First-principles data

[HSE06-D3(BJ)//r2SCAN+rVV10 with a CCSD(T) cluster correction] slab of Si(111) whose top-layer atoms are each capped with one H, etch step (*Si)3Si• + HBr(g) → (*Si)3SiBr + H(g) (the dangling bond taking Br from HBr), 1.15 nm² cell (remark: not checked against measurements): adsorption energy before reaction (negative if bound) = -0.11 eV, reaction energy (from the separated reactants to the separated products) = 0.17 eV, reaction energy (from the separated reactants to the adsorbed products, before desorption) = 0.19 eV, desorption energy of the gaseous product = -0.02 eV
[r2SCAN+rVV10] hydroxylated α-cristobalite SiO2(101) (4.9 OH/nm², single silanols), etch step (*O)3SiCl + H2O(g) → (*O)2SiCl(OH) + *OH (H2O breaking the Si-O back bond), 1.63 nm² cell (remark: not checked against measurements): adsorption energy before reaction (negative if bound) = -0.67 eV, reaction energy (from the separated reactants to the product) = -0.11 eV, reaction energy (from the separated reactants to the product, at the best site found) = -0.20 eV